Calculated properties

H-covered Si(001)-(2×1) with rebonded SB step edges, apart from the reacting sites, reaction GeH3CH3(g) → GeH2CH3* + H* (dissociative adsorption) at two neighbouring rebonded atoms at a step's foot (bare Si and bare Si), cell cross-section 4.73 nm² parallel to the surface by rev-vdW-DF2//r2SCAN+rVV10 (remark: r2SCAN+rVV10 missed its lab check on barriers) -> barrier height referenced to the adsorbed state 0.09 eV, TS energy vs. separated reactants -0.50 eV, activation energy for the back reaction 2.16 eV, effective energy barrier (largest climb from any state to any later state on the path) 0.09 eV
otherwise hydrogen-terminated 4H-SiC(000-1) surface, reaction CH3* + H* → CH2* + H2(g) (elimination from an adsorbed fragment; the group's H leaves with the other site's H) at two neighbouring top atoms (C-CH3 and C-H), calculated in a cell of 0.98 square nanometers by HSE06-D3(BJ)//r2SCAN+rVV10 (remark: not checked against measurements) -> energy barrier 4.30 eV, Ea,rev (from adsorbed products) 0.18 eV
β-Si3N4(0001), surface coverage 6.0 NH2 nm⁻² and 6.0 NH nm⁻², reaction N-SiH3* + NH3 + NH3 → N-SiH2(NH2)* + H2 + NH3 (co-reactant's ligand exchange; following N-H* + SiH3(NiPr2) → N-SiH3* + HNiPr2; the grafted Si is bonded to one NH of the surface), cell cross-section 1.50 nm² parallel to the surface by rev-vdW-DF2//r2SCAN+rVV10 (remark: r2SCAN+rVV10 missed its lab check on barriers) -> barrier height referenced to the adsorbed state 1.14 eV, TS energy vs. separated reactants 0.49 eV, activation energy of the reverse reaction starting from the adsorbed products 1.35 eV
amorphous SiO2 with 4.1×10¹⁴ OH/cm², reaction SiMe2(nBu)(NMe2) → SiC8H21N(H)* (in which the surface's O-H bond parts, with what it took from the surface in brackets; SiMe2(nBu)(NMe2) = butyl(dimethylamino)dimethylsilane), cell footprint 1.45 nm² by optB88-vdW//r2SCAN+rVV10 (remark: r2SCAN+rVV10 missed its lab check on barriers; one patch of a glass that a learned potential made; the saddle may be that of another motion; the slab has a lower form) -> surface reaction barrier starting from the adsorbed state 0.37 eV, apparent activation energy relative to the separated reactants -1.11 eV
bare anatase TiO2(101), reaction MoO2Cl2 → MoO2Cl* + Cl* (dissociative adsorption), 1.16 nm² cell by r2SCAN+rVV10 (remark: this method missed its lab check on barriers; a lower path may exist) -> barrier height referenced to the adsorbed state 0.18 eV, TS energy vs. separated reactants -1.25 eV, activation energy for the back reaction 0.54 eV, effective energy barrier (largest climb from any state to any later state on the path) 0.18 eV
Cl-terminated Si0.5Ge0.5(100)-(2×1) with one Cl per dimer atom, etch step (*Ge)SiCl3 → *GeCl + SiCl2(g) (SiCl2 leaving; once the site has reacted with 2 Cl2), at the Si that starts bonded to Cl at 2.07, Cl at 2.07, Cl at 2.08, Cl at 2.69 and Ge at 2.55 Å, whose 2.07 Å bond breaks, whose 2.55 Å bond breaks, 1.22 nm² cell by HSE06-D3(BJ)//r2SCAN+rVV10 (remark: r2SCAN+rVV10 missed its lab check on barriers; includes the strain of a crowded layer; one random arrangement of the alloy) -> activation barrier 1.17 eV
otherwise unpassivated GaAs(110) surface, reaction H2(g) + CH3* → H* + CH4(g) (exchange with a surface group; the molecule's H atom bonds to the surface group's C atom, and the rest of the molecule stays on the surface) at a surface Ga atom, H adsorbed on a neighbouring As atom, 1.35 nm² slab cell by ωB97M-V//r2SCAN+rVV10 (remark: not checked against measurements) -> barrier height referenced to the adsorbed state 1.70 eV, TS energy vs. separated reactants 1.58 eV, activation energy of the reverse reaction starting from the adsorbed products 1.82 eV, max(Ej − Ei) over all states i and later states j of the reaction path, including the desorbed state 1.70 eV
a-InGaZnO4 surface, OH coverage 6.9 nm⁻², reaction O-SnMe3* + H2O → O-SnMe2(OH)* + CH4 (co-reactant's ligand exchange; following O-H* + SnMe4 → O-SnMe3* + CH4; the grafted Sn is bonded to one O of the surface), cell cross-section 1.16 nm² parallel to the surface by RPBE//r2SCAN+rVV10 (remark: r2SCAN+rVV10 missed its lab check on barriers; a lower path may exist; one patch of a glass that a learned potential made) -> barrier height referenced to the adsorbed state 0.83 eV, TS energy vs. separated reactants 0.96 eV, activation energy of the reverse reaction starting from the adsorbed products 1.73 eV, max(Ej − Ei) over all states i and later states j of the reaction path, including the desorbed state 0.96 eV
AlN(0001) with 3/4 ML NH2 and 1/4 ML NH3 on the top-layer Al atoms, reaction N-H* + MoO2Br2 → N-MoO2Br* + HBr, cell footprint 1.00 nm² by optB88-vdW//r2SCAN+rVV10 (remark: r2SCAN+rVV10 missed its lab check on barriers; includes a surface proton's move; the polar slab has an unscreened field) -> surface reaction barrier starting from the adsorbed state 0.54 eV
amorphous Si2N2O (1.7 NH2/nm², 3.4 OH/nm², 3.4 NH/nm²), reaction O-H* + SiHCl3 → O-SiHCl2* + HCl, cell footprint 1.18 nm² by rev-vdW-DF2//r2SCAN+rVV10 (remark: r2SCAN+rVV10 missed its lab check on barriers; includes a surface proton's move; its edge-sharing tetrahedra may be unusually reactive; one patch of a glass that a learned potential made; the slab has a lower form) -> surface reaction barrier starting from the adsorbed state 0.29 eV
amorphous In2O3, reaction In-O + H2O → In-OH + H-O of one molecule with one In-O bond, at one 2.07 Å bond picked for a low transition state and for a low product, with the attacked In bonded to 5 O, and the leaving O to 3 In at angles of 90° and 143° to the bond by rev-vdW-DF2 on r2SCAN+rVV10 geometries (remark: barely checked against measurements; a learned potential made the glass; other bonds change too; probably about 0.2 eV too low, to judge by coupled cluster on molecules; the search is unsure in glasses with a metal; includes the molecule's move from another atom, where it may react more easily; the attacked bond doesn't fully break; a higher saddle may lie on the way) -> reaction barrier measured from the molecule's most stable state beside the bond 0.14 eV
amorphous Ta2O5 with 4.7×10¹⁴ OH/cm², reaction O-H* + Mo(NMe2)4 → O-Mo(NMe2)3* + HNMe2 (with further changes of bonds; Mo(NMe2)4 = tetrakis(dimethylamido)molybdenum), cell footprint 1.27 nm² by HSE06-D3(BJ)//r2SCAN+rVV10 (remark: r2SCAN+rVV10 missed its lab check on barriers; a spin crossing wasn't calculated; its electronic state is in doubt; one patch of a glass that a learned potential made; the path was followed in a higher electronic state; the slab has a lower form) -> surface reaction barrier starting from the adsorbed state 1.08 eV, apparent activation energy relative to the separated reactants -0.44 eV